DFT results

PBEsol gives In₇P₂As₃Sb₂ (R3m) an elastic modulus C44 of 21.92 GPa, a ν (Hill average) of 0.302, a hardness (Vickers, empirical estimate) of 3.672 GPa, a longitudinal sound velocity vl (polycrystalline) of 3.970 km s⁻¹, a shear sound speed (polycrystalline) of 2.116 km s⁻¹ and a Debye characteristic temperature from elastic data of 228.7 K.

r2SCAN predicts that paramontroseite VO₂ (+2.4% biaxial strain in (010), no Poisson relaxation) has an average nearest-neighbor distance ⟨dNN⟩ of 1.862 angstrom, a shortest O–neighbor distance in the first coordination shell of 1.860 angstrom and a maximum distance from O to its first-shell neighbors of 2.102 angstrom.

HSE06 gives FeSi-type RuSi (P213) (+3% uniaxial strain along [001], other dimensions held) an average nearest-neighbor distance ⟨dNN⟩ of 2.376 angstrom, a shortest Ru–neighbor distance in the first coordination shell of 2.376 angstrom and a maximum distance from Ru to its first-shell neighbors of 2.907 angstrom.

PET-MAD-S 1.6 (machine-learned potential) predicts that Ru₂C (Pnnm) has a V/N of 11.3 Å^3/atom.

r2SCAN gives MgSb₂ (Immm) a formation energy of -0.12 eV/atom.

PET-OMAD-S (machine-learned potential) gives ScGaAl₂N₄ (Cm) a bulk modulus K of 175 GPa.

PBEsol+DMFT predicts that ScMnRhPt (F4̄3m) has a long-time d-shell moment in the paramagnet (maximum over sites) of 3.988 μB and an instantaneous d-shell moment (maximum over sites) of 4.078 μB.

BEEF-vdW predicts that MoPtS₂Se₂ (P6̄m2) (remark: doubtful: it relaxed to a cell whose proportions differ from the given one's by over 8%) has a density of states N(E) averaged over approximately EF ± 0.2 eV of 0.458 states/eV per atom.